Simulation summary

Formula & Symmetry & Case & Theory & Remark & E$_{form}$ [eV] \\
\hline
AuCo$_{2}$Te$_{4}$ & I4$_{1}$/amd, no. 141 & neutral hydrogen interstitial, 28-atom supercell, elemental reference states & HSE06 & doubtful: it includes the strain energy of another functional's geometry & 0.7 \\
BaCuSn & P6$_{3}$/mmc, no. 194 & neutral barium vacancy defect, 24-atom supercell, elemental reference states & PET-MAD-S 1.6 (machine-learned potential) & - & 3.7 \\
Ni3Cu4 & I4/mmm & neutral H interstitial, 35-atom cell, Cu-rich & BEEF-vdW & doubtful: it includes the strain energy of another functional's geometry & 0.3 \\
TaSn2S4Se2 & P-3m1 & neutral Sn interstitial, 36-atom cell, from the pure elements & PET-OMat-S (machine-learned potential) & doubtful: it includes the strain energy of another functional's geometry & 0.8 \\
BaNaNbO$_{6}$Zr & F-43m, no. 216 & neutral sodium self-interstitial, 30-atom supercell, elemental reference states & r²SCAN & - & 1.0 \\
O$_{9}$S$_{2}$U & P-1, no. 2 & neutral oxygen vacancy defect (site 4 of 9), 24-atom supercell, elemental reference states & MACE-MPA-0 (machine-learned potential) & - & 2.2 \\
Ge$_{3}$Ir$_{4}$La$_{2}$Ti & P-4m2, no. 115 & neutral iridium self-interstitial, 30-atom supercell, elemental reference states & AM05 & doubtful: it includes the strain energy of another functional's geometry & 1.9 \\
Au$_{8}$Pd$_{3}$ & C2/m, no. 12 & neutral gold self-interstitial, 33-atom host supercell, Au-rich regime & MACE-MPA-0 (machine-learned potential) & - & 3.6 \\
Cd$_{5}$MgSTe$_{5}$ & P3m1, no. 156 & neutral sulfur-on-tellurium antisite defect (site 2 of 5), 36-atom supercell, elemental reference states & GGA-PBEsol & - & -0.4 \\
PdSb$_{2}$Ti$_{6}$ & P31m, no. 157 & neutral antimony vacancy defect, 27-atom supercell, elemental reference states & PET-OMat-S (machine-learned potential) & - & 3.4 \\
In$_{4}$Pd$_{2}$Rh & I4/mmm, no. 139 & neutral palladium-on-rhodium antisite defect, 28-atom supercell, elemental reference states & HSE06 & doubtful: it includes the strain energy of another functional's geometry & -0.1 \\
In3Al2P3As2 & Imm2 & neutral In-on-As antisite (next to 4 In), 30-atom cell, from the pure elements & revTPSS & doubtful: it includes the strain energy of another functional's geometry & 2.4 \\
SSc$_{2}$Te & P6$_{3}$/mmc, no. 194 & neutral oxygen interstitial, 32-atom supercell, elemental reference states & r²SCAN & - & -3.1 \\
CsRbTe$_{3}$ & Cc, no. 9 & neutral cesium-on-rubidium antisite defect, 30-atom supercell, elemental reference states & r²SCAN & doubtful: it includes the strain energy of another functional's geometry & 0.0 \\
SeTe$_{2}$ & - & neutral selenium-on-tellurium antisite defect (3-fold site) in a sheet, 48-atom host supercell, Se-rich regime & PET-OMat-S+D3(BJ) (machine-learned potential) & - & 0.0 \\
Ti2MoBi & P4/mmm & neutral Ti-on-Mo antisite, 32-atom cell, from the pure elements & MACE-MPA-0 (machine-learned potential) & - & 0.0 \\
RbMgAuTe2 & C2/m & neutral Rb-on-Au antisite, 30-atom cell, from the pure elements & HSE06 & doubtful: it includes the strain energy of another functional's geometry & -0.9 \\
CuZrI6 & C2 & neutral I vacancy (next to 1 Zr), 32-atom cell, from the pure elements & HSE06+D3(BJ) & doubtful: it includes the strain energy of another functional's geometry & 1.1 \\
InGa6P3Sb4 & Cm & neutral Ga-on-Sb antisite (site 3 of 4), 42-atom cell, from the pure elements & r²SCAN & doubtful & 1.1 \\
CuHf$_{4}$Pd & Cmmm, no. 65 & neutral copper vacancy defect, 36-atom supercell, elemental reference states & optPBE-vdW & doubtful: it includes the strain energy of another functional's geometry & 1.3 \\
Al$_{3}$Co$_{2}$Rh & P4/mmm, no. 123 & neutral rhodium vacancy defect, 24-atom supercell, elemental reference states & r²SCAN & doubtful & 2.5 \\
Nb$_{5}$Ru & P4/mmm, no. 123 & neutral niobium vacancy defect (site 3 of 3), 24-atom host supercell, Nb-rich regime & LDA & doubtful: it includes the strain energy of another functional's geometry & 3.5 \\
Ba$_{2}$SSe$_{3}$ & P1, no. 1 & neutral selenium vacancy defect (site 2 of 3), 36-atom supercell, elemental reference states & r²SCAN & - & 0.8 \\
Ba6PtS5 & C2/m & neutral Ba interstitial, 36-atom cell, from the pure elements & SOGGA & doubtful: it includes the strain energy of another functional's geometry & 2.0 \\
Ca$_{3}$MgO$_{4}$ & Pmmm, no. 47 & neutral magnesium vacancy defect, 32-atom supercell, elemental reference states & LAK & doubtful: it includes the strain energy of another functional's geometry & 7.6 \\
C$_{5}$NbSi$_{4}$ & P3m1, no. 156 & neutral silicon vacancy defect (site 4 of 4), 70-atom supercell, elemental reference states & GGA-PBEsol & - & 7.5 \\
Al$_{6}$AsGaP$_{6}$ & R3m, no. 160 & neutral phosphorus vacancy defect (site 2 of 6), 42-atom supercell, elemental reference states & GGA-PBEsol & - & 3.5 \\
La$_{2}$O$_{6}$RuSr & R-3, no. 148 & neutral oxygen vacancy defect, 30-atom supercell, elemental reference states & MACE-MPA-0 (machine-learned potential) & - & 4.2 \\
ScFeAl2 & P4/mmm & neutral Fe vacancy, 32-atom cell, from the pure elements & MACE-MPA-0 (machine-learned potential) & - & 0.7 \\
TeTi$_{3}$ & Pm-3n, no. 223 & neutral boron interstitial, 32-atom host supercell, Ti-rich regime & vdW-DF3-opt2 & doubtful: it includes the strain energy of another functional's geometry & 1.7 \\
PdS$_{8}$Ti$_{4}$ & I-4m2, no. 119 & neutral palladium-on-titanium antisite defect, 26-atom supercell, elemental reference states & AM05 & doubtful: it includes the strain energy of another functional's geometry & 3.4 \\
CrF$_{6}$Ge$_{2}$ & P-1, no. 2 & neutral fluorine vacancy defect (site 2 of 3), 36-atom supercell, elemental reference states & BEEF-vdW & doubtful: it includes the strain energy of another functional's geometry & 4.5 \\